Calculated properties

With LAK on r²SCAN geometries, we obtain for an O atom (bonded to 2 Ga and 1 Zn; 3.94 Å from the defect) at interstitial H (charge -1; as a hydroxyl; nearest metals Ga at 2.4 Å, Ga at 2.5 Å, Ga at 2.5 Å, Ga at 2.7 Å and Ga at 2.9 Å) in a-Ga-Zn-O (cation ratio Ga:Zn = 5:1) (remark: such values missed their lab check; a learned potential made the glass; metals trap two of the electrons; includes a lasting rearrangement of the glass) an electric quadrupole coupling constant C_Q of the O-17 nucleus of 4.62 MHz. With r2SCAN, we obtain for an O atom (bonded to 4 Zn at 1.94 to 2.11 Å) in amorphous Ga-Zn oxide (Ga:Zn = 1:5) (defect-free, quenched sample 7) (remark: such values missed their lab check; a learned potential made the glass; the sign means little, as η is near 1) an electric quadrupole coupling constant C_Q of the O-17 nucleus of 2.02 MHz and a quadrupole asymmetry parameter η of 0.97.